Computed values

the reactant complex of the gas-phase abstraction Rh(Me-amd)(CO)2 + H → Rh(CH3NC(CH3)NCH2)(CO)2 + H2 (doublet; Me-amd: N,N'-dimethylacetamidinate) was studied in ωB97X-D3(BJ), where its length of the C–H bond that is cleaved in the reaction equals 1.11 Å, its Mayer bond order (MBO) of the C–H bond cleaved during the reaction equals 0.95, its H–H distance (bond formed in the reaction) equals 3.34 Å and its bond order (Mayer) of the H-H bond created by the reaction equals 0.00. the reactant complex of the gas-phase abstraction Cu(iPr-amd) + Cl → Cu(CH3CH(CH2)NC(CH3)NCH(CH3)CH3) + HCl (doublet; iPr-amd: N,N'-diisopropylacetamidinate) was studied in ωB97X-D3(BJ), where its length of the C–H bond that is cleaved in the reaction equals 1.10 Å, its Mayer bond order (MBO) of the C–H bond cleaved during the reaction equals 0.96, its d(Cl–H) for the bond formed by the reaction equals 3.51 Å and its Mayer bond order of the Cl–H bond formed in the reaction equals 0.00. Within ωB97X-D3(BJ), the transition state of the gas-phase abstraction Rh(Me-amd)(CO)2 + H → Rh(CH3NC(CH3)NCH2)(CO)2 + H2 (doublet path; Me-amd: N,N'-dimethylacetamidinate) is found to have a d(C–H) of the breaking bond of 1.26 Å, a breaking-bond C-H MBO of 0.62, an interatomic distance of the nascent H-H bond of 1.07 Å and a Mayer bond-order index for the developing H-H bond of 0.34. the reactant complex of the gas-phase abstraction Pt(CH3)3Cp + OH → Pt(CH2)(CH3)2Cp + H2O (doublet) was studied in ωB97X-D3(BJ), where its length of the C–H bond that is cleaved in the reaction equals 1.10 Å, its Mayer bond order (MBO) of the C–H bond cleaved during the reaction equals 0.95, its d(O–H) for the bond formed by the reaction equals 2.77 Å and its Mayer bond order of the O–H bond formed in the reaction equals 0.00. the reactant complex of the gas-phase reaction SiCl3(CH2CH2CH3) + Si(O)(OSiH3)3 → SiCl3(CHCH2CH3) + Si(OH)(OSiH3)3 (doublet; second reactant: a molecular model of a non-bridging oxygen, which is an Si-O radical; surface modeled: silica) was studied in ωB97X-D3(BJ), where its length of the C–H bond that is cleaved in the reaction equals 1.10 Å, its Mayer bond order (MBO) of the C–H bond cleaved during the reaction equals 0.89, its d(O–H) for the bond formed by the reaction equals 2.96 Å and its Mayer bond order of the O–H bond formed in the reaction equals 0.00. the gas-phase abstraction Ni(tmeda)Cl2 + CH3 → Ni(CH3N(CH3)CH2CHN(CH3)CH3)Cl2 + CH4 (tmeda: tetramethylethylenediamine) was studied in ωB97X-D3(BJ), where its bond length r(C–H) (reactant 1, reacting bond) equals 1.11 Å, its Mayer bond order of the reacting C-H bond in the first reactant equals 0.93, its net charge on the Ni atom in reactant 1 by Hirshfeld partitioning equals 0.28 e and its Hirshfeld (stockholder) charge on the carbon atom at the site of reaction in the first reactant equals -0.02 e. Within ωB97X-D3(BJ), the gas-phase oxidative addition Ru(C2H5)Cp(CO) + CH4 → RuH(C2H5)(CH3)Cp(CO) is found to have a C···H separation in the product after cleavage of this bond of 2.08 Å, a MBO of the broken C–H bond in the product of 0.07, a product Ru-C bond length (bond formed by the reaction) of 2.13 Å, a BO_Mayer(Ru–C) of the new bond in the product of 0.91, a product Ru-H bond length (bond formed by the reaction) of 1.57 Å and a BO_Mayer(Ru–H) of the new bond in the product of 0.75. the gas-phase abstraction Ru(chd)(CO)3 + NH2 → Ru(cyclo[CH2CHCHCHCHCH])(CO)3 + NH3 (chd: 1,3-cyclohexadiene) was studied in ωB97X-D3(BJ), where its bond length r(C–H) (reactant 1, reacting bond) equals 1.10 Å, its Mayer bond order of the reacting C-H bond in the first reactant equals 0.94, its net charge on the Ru atom in reactant 1 by Hirshfeld partitioning equals 0.28 e and its Hirshfeld (stockholder) charge on the carbon atom at the site of reaction in the first reactant equals -0.08 e. Within ωB97X-D3(BJ), the reactant complex of the gas-phase abstraction Ir(acac)(cod) + OH → Ir(CH3C(O)CHC(CH2)O)(cod) + H2O (doublet; acac: acetylacetonate, cod: 1,5-cyclooctadiene) is found to have a length of the C–H bond that is cleaved in the reaction of 1.10 Å, a Mayer bond order (MBO) of the C–H bond cleaved during the reaction of 0.95, a d(O–H) for the bond formed by the reaction of 4.77 Å and a Mayer bond order of the O–H bond formed in the reaction of 0.00. gaseous CH2F (name: fluoromethyl radical) was studied in ωB97X-D3(BJ), where its centre-to-ligand C–H distance equals 1.083 Å, its d(C–F) equals 1.339 Å, its angle F-C-H equals 115 ° and its ∠H–C–H equals 125 °. the reactant complex of the gas-phase abstraction Zn(C2H5)2 + OH → Zn(C2H4)(C2H5) + H2O (doublet) was studied in ωB97X-D3(BJ), where its length of the C–H bond that is cleaved in the reaction equals 1.10 Å, its Mayer bond order (MBO) of the C–H bond cleaved during the reaction equals 0.96, its d(O–H) for the bond formed by the reaction equals 2.78 Å and its Mayer bond order of the O–H bond formed in the reaction equals 0.00. the abstraction TS for Zn(CH3)2(g) + OH(g) → Zn(CH2)(CH3)(g) + H2O(g) (doublet path) was studied in ωB97X-D3(BJ), where its d(C–H) of the breaking bond equals 1.39 Å, its breaking-bond C-H MBO equals 0.50, its interatomic distance R(O-H) of the incipient bond equals 1.25 Å and its Mayer bond order between the bond-forming O and H atoms equals 0.41.